Computed values

1. Ba2Cu2CoO2S2 (I4/mmm), (101) surface, ending in CoO over S, from the bulk band edges: r²SCAN electron affinity 3.47 eV
2. Co3NiSi8 (Pm-3m, #221), dilute Sb impurity: r²SCAN (remark: it replaces Si) heat of solution at saturation 1.52 eV, change of volume 10.2 Å³ per solute atom, strongest binding with a neighbouring vacancy 0.60 eV
3. Ir3Si4 (Pnma, #62), (011) facet, outermost layer Si, subsurface Si: r²SCAN work function 4.81 eV
4. Pb2(BO3)Br (P321, #150), B-site Si (Si_{B}): r²SCAN with HSE06 band edges zero phonon line (hole capture at charge -1) 3.00 eV, relaxation energy (hole capture at charge -1) 1.24 eV, emission peak if radiative (hole capture at charge -1) 1.76 eV, emission width at 300 K (hole capture at charge -1) 0.66 eV
5. BaPdSi2 (Pmmn), (011) surface, ending in Ba over Si: r²SCAN tensile surface stress averaged over directions 1.1 N/m
6. CsCl-type ScRh, (100) facet, outermost layer half a layer of Sc, subsurface Rh: r²SCAN surface energy 2.25 J/m2
7. Ag2MgInF7 (Imma, #74), (013) facet, outermost layer 3 F, subsurface Ag3In, from the bulk band edges: HSE electron affinity 4.02 eV
8. Mg2ZrO4 (C2/m), (100) surface, ending in O over Mg, from the bulk band edges: HSE electron affinity 1.73 eV
9. C14 HfAl2 (P6_3/mmc, #194), (10-11) facet, outermost layer half a layer of Hf, subsurface HfAl: r²SCAN work function 3.82 eV
10. CaMg3SiN4 (I41/a), Ca vacancy: r²SCAN with HSE06 band edges (remark: further charges may be stable) emission width at 300 K (electron capture at charge -1) 0.49 eV
11. cubic zinc sulfide, vacant Zn site (Va_{Zn}): HSE (remark: the host may rearrange around v_Zn(+1); shallow levels aren't counted) highest stable charge 1 e
12. Fe2Ga3 (P-3m1, #164), (10-10) facet, outermost layer half a layer of Ga, subsurface FeGa: r²SCAN work function 4.35 eV